r²SCAN+rVV10 predicts that an F atom (in F5Mo; bonded to Mo; F-Mo 1.85 Å; one of 2 alike) of reacted MoF6 (split into F5Mo (on O and W) and F (on W)) on half-monolayer (2×1) phase of O in triply coordinated sites on W(110) (areal coverage of 0.88 per square nanometer) (remark: other products may be lower) has a height above the adsorbate-free surface's top heavy atom of 2.8 Å.